Simulation summary

ordered Mg0.5Zn0.5I2 in P2/m, 2D sheet, 1 ML by GLLB-SC → calculated minimum direct band gap 3.496 eV
vacancy-ordered double perovskite Rb2PtI6, neutral oxygen interstitial (O_i), 36-atom cell, chemical potentials of the pure elements by PBE (remark: doubtful) → formation energy E_f 1.8 eV
ZrRuP in Pnma, substitutional hafnium on the zirconium site (HfZr), 12.5% Hf-doped by r2SCAN → average DOS within approximately ±0.4 eV of the Fermi level 0.512 states/eV per atom
ordered WSe1.75S0.25, 2D sheet by PBEsol → lattice parameter a 6.511 Å, geometric thickness (center to center of the outermost atoms) 3.393 Å